Computed values

DFT (PBEsol) run on α-cristobalite SiO₂(101) with a single-silanol density of 4.9 nm⁻², band of the symmetric C-H stretch of CH3 bonded to Si (3 modes per cell) at the reacting site before the step O-SiMe3* + SiCl4 → O-SiCl3* + SiMe3Cl (earlier: SiMe3(NMe2) binds at O-H and loses NMe2 as HNMe2), cell area 1.6 nm² (remark: such values missed their lab check in r2SCAN+rVV10) finished: intensity-weighted average harmonic wavenumber = 2945 1/cm